CH2CHCH2* on Ir(111) / rev-vdW-DF2 (remark: this method missed its lab check) / formation energy relative to CH4(g) and H2(g): 1.60 eV
lanthanum-doped wurtzite AlN (8.33% of cation sites), fully relaxed, single Al44La4N48 SQS, single domain / LDA (remark: not checked against measurements) / second-order elastic constant C11: 328 GPa / second-order elastic constant C12: 140 GPa / second-order elastic constant C13: 114 GPa / second-order elastic constant C33: 325 GPa / second-order elastic constant C44: 92 GPa
bare copper(111), MoO2Cl2 adsorbed on a full inhibitor layer of 3-hexyne (bound by hexyne → C6H9* + ½ H2; 2.7 per nm²), less one molecule per cell,, 1.48 nm² supercell / transition-state theory on r2SCAN+rVV10 (remark: not checked against measurements; with estimated vibrations) / molecular desorption activation energy from the local Arrhenius slope at 400 °C: 1.64 eV / log10 of the attempt frequency for molecular desorption in s⁻¹ at 400 °C: 17.4 / base-10 logarithm of the rate constant for desorption of the intact molecule in s⁻¹ at 250 °C: 1.6 / base-10 logarithm of the rate constant for desorption of the intact molecule in s⁻¹ at 400 °C: 5.2 / base-10 logarithm of the rate constant for desorption of the intact molecule in s⁻¹ at 550 °C: 7.4
a-In-Ga-Zn-O (In:Ga:Zn = 3:1:1) containing an Cl_i defect, three-coordinate chloride site when q = -1, r(In–Cl) = 2.60, 2.65 and 2.85 Å, E_C − E_F = 0, ½Cl2 reference state / DD-PBE0 (remark: a learned potential made the glass; not checked against measurements; one site in one model) / formation energy in charge state -1: -0.99 eV
InGaZnO4 (amorphous, low density, 4.75 g/cm³), O atom (bonded to 1 In and 2 Zn; 3.04 Å from the defect) at interstitial H (charge -1; as a hydroxyl; nearest metals Zn at 2.4 Å, In at 2.6 Å, In at 2.6 Å, In at 2.9 Å and Zn at 3.2 Å) / r²SCAN (remark: not checked against measurements; a learned potential made the glass; it may ionize in a larger cell; metals trap two of the electrons, and in HSE06 such forms are almost never as stable as charge +1; without the cell's charged background, about 0.2 eV higher per unit of positive charge; with the core hole its sign may differ) / initial-state O 1s core-level binding energy shift relative to the O average in the defect-free film: -0.98 eV / initial-state oxygen 1s core-electron binding energy minus that of the same atom without the defect: -0.39 eV
gas-phase reaction YHCl2 → YCl2 + H / ωB97M(2)//PBE0-D3(BJ) (remark: not checked against measurements) / bond dissociation enthalpy (BDE) at 298 K: 288.1 kJ/mol
yttrium-doped wurtzite GaN (33.3% of cation sites), (0001) film, biaxial strain ε = +3%, one Ga32Y16N48 quasirandom cell, lowest-lying unconstrained +P to −P path found, 48 f.u. / r2SCAN+rVV10 (remark: not checked against measurements) / energy barrier for polarization reversal: 48.6 meV per formula unit
one added water molecule (whole or as two hydroxyls) in amorphous In-Zn oxide (In:Zn = 2:1), at a site beside a void where it rests at charge 0 as two hydroxyls, with O bonded to Zn at 1.99 Å, In at 2.29 Å, In at 2.33 Å, and O bonded to Zn at 1.94 Å, Zn at 2.06 Å, In at 2.37 Å / HSE (remark: a learned potential made the glass; not checked against measurements, and a related check on crystals missed; one site in one model; includes a lasting rearrangement of the glass) / relative energy of the two-OH form (intact molecule taken as zero): -0.84 eV